First-principles data

DFT-r2SCAN gives joegoldsteinite (manganese thiochromite) (at 600 K) a cubic forces at classical thermal displacements percent of harmonic of 23, a four phonon percent of heat carrying phonons scattering of 9 and a tunnelling percent of conductivity of 4.